First-principles data

compound; system; theory; remark; optical permittivity along a; optical permittivity along b; optical permittivity along c
Ti-site-substituted BaTiO3 in the perovskite structure (4 Hf per 8 f.u.); one SQS supercell, zero stress, Cc symmetry, apc ≤ bpc ≤ cpc; GGA-PBEsol; the same calculation in PBEsol on the r2SCAN+rVV10 structure missed its lab check; 5.27; 5.24; 5.24
rutile TiO2/SnO2 (110) superlattice; 1/1 cation-plane stacking, zero stress, Pm symmetry, ideal rutile axes a ≤ b; DFT-LDA; the same calculation in PBEsol on the r2SCAN+rVV10 structure missed its lab check; 5.16; 5.16; 6.26
rutile-type TiO2 with 1 Zr substituted for Ti per 8 formula units; film orientation (110), coherent with RuO2 substrate, space group P1, ideal rutile basis with a ≤ b; GGA-PBEsol; "the same calculation in PBEsol on the r2SCAN+rVV10 structure missed its lab check; functionals give different space groups; for one orientation of the dopants"; 7.09; 7.09; 8.11
perovskite modification of SrTiO3; (001) film at +3% biaxial strain, space group Ima2, pseudocubic axes a ≤ b; PBEsol on r2SCAN+rVV10 geometries; this method missed its lab check; 5.46; 5.46; 5.95
rutile-structured TiO2 with 1 barium substituted for titanium and 2 interstitially incorporated hydrogen per 8 formula units; energetically most favorable arrangement found, stress-free monoclinic cell (Cm), referred to ideal rutile axes with a ≤ b; PBEsol on r2SCAN+rVV10 geometries; "this method missed its lab check; the rutile cell is partly reconstructed"; 5.42; 5.66; 5.94
perovskite CaZrO3; stress-free, space group Pnma, pseudocubic axes a ≤ b ≤ c; GGA-PBEsol; the same calculation in PBEsol on the r2SCAN+rVV10 structure missed its lab check; 4.63; 4.71; 4.71
La/N co-doped SrHfO3 perovskite (1 La replacing Sr and 1 N replacing O per 8 f.u.); lowest-energy configuration found, zero stress, space group Pm, pseudocubic axes with a ≤ b ≤ c; DFT-LDA; the same calculation in PBEsol on the r2SCAN+rVV10 structure missed its lab check; 4.66; 4.66; 4.73
Sr3Ti2O7 in the Ruddlesden-Popper structure; (001) film at -2% biaxial strain, space group Ccce, the ideal Ruddlesden-Popper cell's axes a ≤ b; DFT-LDA; the same calculation in PBEsol on the r2SCAN+rVV10 structure missed its lab check; 5.61; 5.61; 5.23
Sr-site-substituted SrHfO3 in the perovskite structure (1 Mg per 8 f.u.); stress-free, space group Pm, pseudocubic axes a ≤ b ≤ c; DFT-LDA; the same calculation in PBEsol on the r2SCAN+rVV10 structure missed its lab check; 4.45; 4.39; 4.39
rutile cell of 8 TiO2 formula units with 2 Ti replaced with Y and 1 O atom removed; (101) film strained to lattice-match IrO2, minimum-energy configuration among those sampled, P1 space group, ideal rutile coordinate system; DFT-LDA; "the same calculation in PBEsol on the r2SCAN+rVV10 structure missed its lab check; the rutile cell is partly reconstructed"; 5.79; 5.73; 6.13
(100) TiO2/GeO2 SL (anatase); 1 and 1 cation planes in turn, stress-free, space group P21/m, the ideal anatase cell's axes; GGA-PBEsol; the same calculation in PBEsol on the r2SCAN+rVV10 structure missed its lab check; 5.37; 5.37; 5.17
Ruddlesden-Popper Ba3Zr2O7; stress-free, space group I4/mmm, the ideal Ruddlesden-Popper cell's axes a ≤ b; PBEsol on r2SCAN+rVV10 geometries; "this method missed its lab check; functionals give different space groups"; 4.66; 4.66; 4.73
rutile cell of 16 TiO2 formula units with substitution of 1 Mg for Ti and 2 F for O; zero-stress geometry in C2/m, lowest-energy atomic arrangement found, directions of the perfect rutile cell, taking a ≤ b; PBEsol on r2SCAN+rVV10 geometries; this method missed its lab check; 6.61; 6.61; 8.02
Ti-site-substituted BaTiO3 in the perovskite structure (2 Hf per 8 f.u.); unstressed Cm phase, single quasi-random configuration, pseudocubic frame with a ≤ b ≤ c; PBEsol on r2SCAN+rVV10 geometries; this method missed its lab check; 5.58; 5.58; 5.28
Sr3Ti2O7 in the Ruddlesden-Popper structure with 2 substitutional Hf on the Ti sublattice per 2-formula-unit cell; lowest arrangement found, stress-free, space group Cc, the ideal Ruddlesden-Popper cell's axes a ≤ b; r2SCAN+rVV10; "not checked against measurements; from finite fields, so perhaps 2-3% low"; 4.32; 4.32; 4.31
rutile TiO2/ZrO2 (001) superlattice; 7 and 1 cation planes in turn, stress-free, space group Pmna, the ideal rutile cell's axes a ≤ b; GGA-PBEsol; the same calculation in PBEsol on the r2SCAN+rVV10 structure missed its lab check; 6.72; 6.72; 8.04
a (100) superlattice of rutile TiO2 and HfO2; 1 and 1 cation planes in turn, stress-free, space group Cmm2, the ideal rutile cell's axes; PBEsol on r2SCAN+rVV10 geometries; this method missed its lab check; 5.62; 5.62; 5.99
Ba-site-substituted BaTiO3 in the perovskite structure (3 Ca per 8 f.u.); one SQS supercell at zero stress, Pmm2 symmetry, apc ≤ bpc ≤ cpc; GGA-PBEsol; the same calculation in PBEsol on the r2SCAN+rVV10 structure missed its lab check; 6.11; 6.12; 5.40
anatase-type TiO2 with Ti-site co-doping by 1 Y and 1 Ta per 8 formula units; most stable configuration found, fully relaxed cell, P1 symmetry, ideal anatase axes with a ≤ b; DFT-LDA; the same calculation in PBEsol on the r2SCAN+rVV10 structure missed its lab check; 6.22; 6.08; 5.49
rutile cell of 8 TiO2 formula units with 2 Ti replaced with Al and 1 O atom removed; lowest-energy configuration found, (110) film strained 50% of the way to the RuO2 lattice, space group Cm, ideal rutile axes with a ≤ b; DFT-LDA; the same calculation in PBEsol on the r2SCAN+rVV10 structure missed its lab check; 5.70; 5.70; 6.55
Na-substituted SrTiO3 perovskite (2 Na replacing Sr, 1 O vacancy, 4-f.u. cell); lowest-energy config. found, stress = 0, SG Cm, pseudocubic a ≤ b ≤ c; DFT-LDA; the same calculation in PBEsol on the r2SCAN+rVV10 structure missed its lab check; 5.45; 5.07; 4.80
Ti-site-substituted SrTiO3 in the perovskite structure (1 Zr per 4 f.u.); pseudomorphic (001) layer, equibiaxial strain -3%, crystal symmetry P4, pseudocubic axis convention a ≤ b; GGA-PBEsol; "the same calculation in PBEsol on the r2SCAN+rVV10 structure missed its lab check; for one orientation of the dopants"; 5.74; 5.74; 5.34
rutile-type TiO2 with 1 Hf substituted for Ti per 8 formula units; (101)-oriented film fully strained on RuO2, P-1 symmetry, axes of the ideal rutile cell; DFT-LDA; "the same calculation in PBEsol on the r2SCAN+rVV10 structure missed its lab check; for one orientation of the dopants"; 7.24; 6.97; 8.19
perovskite-type SrTiO3/LaAlO3 superlattice with (110) interfaces; period of 3 + 1 cation planes, relaxed to zero stress, P21/m symmetry, axes apc ≤ bpc; DFT-LDA; the same calculation in PBEsol on the r2SCAN+rVV10 structure missed its lab check; 5.74; 5.81; 5.80